DFT results

We ran r2SCAN+rVV10//rev-vdW-DF2 on a layer of adsorbed NH₃ on aluminum-terminated NiAl (100) (1.0 nm² cell) (remark: not checked against measurements) and found that its E_ads per adsorbate at 7.0 nm⁻² (average, negative = bound) is -0.98 eV and its E_ads per adsorbate at 8.0 nm⁻² (average, negative = bound) is -0.85 eV.